{"formula": "single iridium adatom at an A-type step, with its square microfacet, on Cu(111)", "xc": "transition-state theory on PBEsol with r²SCAN+rVV10's prefactor", "remark": "the same calculation in r2SCAN+rVV10 missed its lab check on barriers; the adatom is metastable, as it's lower once it enters or rearranges the surface; only a scale, as the barrier is under 3 kT", "terrace diffusion hop rate per path at 400 °C [s⁻¹]": 1.6e+11}
{"formula": "isolated Ru adatom at the A-type step (square microfacet) of Ru(0001), with every third edge site occupied by Ge", "xc": "transition-state theory on PBEsol", "remark": "the same calculation in r2SCAN+rVV10 missed its lab check on barriers; functionals disagree on its spin; the added element's arrangement is assumed", "terrace diffusion hop rate per path at 25 °C [s⁻¹]": 1.4, "terrace diffusion hop rate per path at 100 °C [s⁻¹]": 420, "terrace diffusion hop rate per path at 250 °C [s⁻¹]": 290000, "terrace diffusion hop rate per path at 400 °C [s⁻¹]": 1.1e+07}
{"formula": "single Cu adatom at a close-packed step of Ir(100)", "xc": "transition-state theory on r²SCAN+rVV10", "remark": "this method missed its lab check on barriers", "terrace diffusion hop rate per path at 25 °C [s⁻¹]": 2.1, "terrace diffusion hop rate per path at 100 °C [s⁻¹]": 600, "terrace diffusion hop rate per path at 250 °C [s⁻¹]": 380000, "terrace diffusion hop rate per path at 400 °C [s⁻¹]": 1.4e+07}